Computed values

| crystal | symmetry | system | method | remark | result | lab value |
|---|---|---|---|---|---|---|
| BaIrGa$_{6}$ | P4/mmm, No. 123 | - | r2SCAN+SOC | - | D(E) averaged from about 0.4 eV below to about 0.4 eV above E$_{F}$ 0.380 states/eV per atom | - |
| Mg$_{4}$VO$_{5}$ | I4/m, No. 87 | - | optB88-vdW | not the ground state | net spin moment 0.30 Bohr magnetons per atom | - |
| A15 Cr | - | substitutional niobium atom (14-fold site), substituted fraction x = 1/32 | r2SCAN meta-GGA | - | D(E) averaged from about 0.4 eV below to about 0.4 eV above E$_{F}$ 0.712 states/eV per atom | - |
| PbZrO3 | Imma | Ga substituting for Pb, 1 in 8 | BEEF-vdW | doubtful: differences from other cells or methods may come from unequal k-meshes, smearings or other settings | maximum site-projected spin moment 0.380 μB | - |
| Ta2Co2Al | P4/mbm | Ga substituting for Al, 1 in 6 | r2SCAN meta-GGA | - | substitution energy 0.30 eV | - |
| Cr3Si-type Mo$_{3}$Sn | - | sodium dopant on a tin site, substituted fraction x = 1/8 | HISS | - | D(E) averaged from about 0.4 eV below to about 0.4 eV above E$_{F}$ 0.426 states/eV per atom | - |
| Co$_{4}$Ni$_{3}$ | P6$_{3}$/m, No. 176 | neutral nickel-site vacancy, 28 atoms per supercell | HSE06 hybrid DFT | doubtful: the cells may be in different spin or electronic states, so their differences needn't come from the stated change | D(E) averaged from about 0.4 eV below to about 0.4 eV above E$_{F}$ 0.278 states/eV per atom; spin polarisation near the Fermi level -24.12 %; total magnetization of the cell 39.87 μB; maximum site-projected spin moment 2.153 μB | - |
| In$_{4}$Sn$_{4}$BiSb$_{3}$ | P3m1, No. 156 | - | MACE-MPA-0 (machine-learned potential) | - | elastic Debye temperature θ$_{D}$ 144.6 K | - |
| YB2C2 | I4/mcm | - | WC | - | D(E) averaged from about 0.2 eV below to about 0.2 eV above E$_{F}$ 0.170 states/eV per atom | - |
| hexagonal BaFeO$_{3}$ | - | sulfur dopant on an oxygen site (site 2 of 2), substituted fraction x = 1/18 | mBEEF | - | D(E) averaged from about 0.4 eV below to about 0.4 eV above E$_{F}$ 0.205 states/eV per atom; spin polarisation near the Fermi level -97.53 %; total magnetization of the cell 20 μB; maximum site-projected spin moment 3.894 μB | - |
| Fe2Sb3 | R-3c | (10-11) surface, 5.2 Å film | HSE06 hybrid DFT | - | net spin moment 0.96 Bohr magnetons per atom | - |
| LaGaAl$_{3}$ | I4mm, No. 107 | - | DFT (PBEsol) | - | minimum optical phonon frequency ω$_{min}$ at the Γ point (imaginary modes negative) 99.44 1/cm | - |
| Ta7Nb | I4/mmm | (100) surface, 7.0 Å film | HSE06 hybrid DFT | doubtful | D(E) averaged from about 0.2 eV below to about 0.2 eV above E$_{F}$ 0.958 states/eV per atom | - |
| PbSO | P2$_{1}$3, No. 198 | - | SevenNet-0 (machine-learned potential) | doubtful: the cell and its end members may not have kept one structure | ΔE$_{mix}$ vs. Pa$\bar{3}$ PbO$_{2}$ and Pa$\bar{3}$ PbS$_{2}$ 258.8 meV/atom | - |
| SrCaAuZn | Amm2 | (010) surface, 6.5 Å film | r2SCAN meta-GGA | - | calculated electronic band gap 0.00 eV | - |
| Fe$_{2}$NiGa | P4/mmm, No. 123 | neutral gallium-site vacancy, 32-atom cell, μ$_{i}$ = μ$_{i}$(pure element) | r2SCAN meta-GGA | doubtful: it includes the strain energy of another functional's geometry | defect formation enthalpy ΔH$_{f}$ 2.28 eV | - |
| ordered Hf$_{0.5}$Zr$_{0.5}$Zn | P4/mmm, No. 123 | niobium dopant on a zirconium site, substituted fraction x = 1/8 | DFT (PBEsol) | - | calculated energy of the lowest unoccupied state relative to the highest occupied state 0.000 eV | - |
| Hf$_{3}$TaS$_{7}$Se | P3m1, No. 156 | bromine dopant on a sulfur site (site 4 of 7), substituted fraction x = 1/28 | r2SCAN meta-GGA | doubtful: it includes the strain energy of another functional's geometry | substitution energy -0.51 eV | - |
| Sn$_{2}$HgBi$_{2}$ | P$\bar{1}$, No. 2 | (001) slab, film 23.0 angstroms in thickness | optB86b-vdW | - | calculated electronic band gap 0.00 eV | - |
| NbW$_{3}$Si$_{8}$ | P4/mmm, No. 123 | zinc dopant on a silicon site (site 4 of 4), substituted fraction x = 1/32 | r2SCAN meta-GGA | - | D(E) averaged from about 0.4 eV below to about 0.4 eV above E$_{F}$ 0.206 states/eV per atom | - |
| A15 Ti$_{3}$Pt | - | gallium dopant on a titanium site, substituted fraction x = 1/24 | r2SCAN meta-GGA | - | lattice parameter a 5.018 Å; average bond length at the dopant site (14 nearest neighbors) 2.916 Å; relative change in volume per atom -0.305 % | - |
| cubic Laves phase GdNi$_{2}$ | - | neutral gadolinium-site vacancy, 24 atoms per supercell | HSE03 | - | total magnetization of the cell 51.92 μB; maximum site-projected spin moment 7.113 μB | - |
| β-CuI | P$\bar{3}$m1, No. 164 | tellurium dopant on an iodine site, substituted fraction x = 1/18 | HSE06+D3(BJ) | doubtful: the k-mesh, or the interpolation on it, may be too coarse | calculated largest gap near E$_{F}$ 2.137 eV | undoped CuI (γ, F-43m): band gap 3.1 eV (direct) |
| Ba5GaSi2 | I4/mcm | neutral Ba vacancy (13-fold site), 32-atom cell, from the pure elements | HSE06 hybrid DFT | doubtful: it includes the strain energy of another functional's geometry | defect formation enthalpy ΔH$_{f}$ 1.52 eV | - |